Computed values

formula & symmetry & method & result \\
\hline
SrVF6 & P-1 & r2SCAN+U & average net Bader charge per Sr atom 1.79 e; average net Bader charge per V atom 2.44 e; average net Bader charge per F atom -0.70 e \\
MgMnNi4 & F-43m & DFT-r2SCAN & average net Bader charge per Mg atom 1.61 e; average net Bader charge per Mn atom 0.60 e; average net Bader charge per Ni atom -0.55 e \\
ZrFeP & Pnma & DFT-r2SCAN & average net Bader charge per Zr atom 1.49 e; average net Bader charge per Fe atom 0.09 e; average net Bader charge per P atom -1.58 e \\
RbAuO2 & Cmcm & DFT-r2SCAN & average net Bader charge per Rb atom 0.87 e; average net Bader charge per Au atom 1.07 e; average net Bader charge per O atom -0.97 e \\
NaYSe2 & R-3m & r2SCAN+rVV10 & average net Bader charge per Na atom 0.86 e; average net Bader charge per Y atom 1.97 e; average net Bader charge per Se atom -1.41 e \\
Ba4As2Se & Fd-3m & r2SCAN+rVV10 & average net Bader charge per Ba atom 1.33 e; average net Bader charge per As atom -1.91 e; average net Bader charge per Se atom -1.51 e \\
Zr3NbAl2C2 & P3m1 & DFT-r2SCAN & average net Bader charge per Zr atom 1.55 e; average net Bader charge per Nb atom 1.09 e; average net Bader charge per Al atom -0.77 e; average net Bader charge per C atom -2.09 e \\
In2Mo3O12 & Pbcn & DFT-r2SCAN & average net Bader charge per In atom 2.14 e; average net Bader charge per Mo atom 2.78 e; average net Bader charge per O atom -1.05 e \\
YCo3Zn2 & P6/mmm & DFT-r2SCAN & average net Bader charge per Y atom 1.69 e; average net Bader charge per Co atom -0.38 e; average net Bader charge per Zn atom -0.28 e \\
CrGeRuO6 & P4_2nm & r2SCAN+U & average net Bader charge per Cr atom 1.96 e; average net Bader charge per Ge atom 2.58 e; average net Bader charge per Ru atom 2.15 e; average net Bader charge per O atom -1.12 e \\
Ca3Au4Al2 & C2/m & DFT-r2SCAN & average net Bader charge per Ca atom 1.43 e; average net Bader charge per Au atom -1.80 e; average net Bader charge per Al atom 1.45 e \\
TiTaN & P4/mmm & DFT-r2SCAN & average net Bader charge per Ti atom 1.46 e; average net Bader charge per Ta atom 0.41 e; average net Bader charge per N atom -1.87 e \\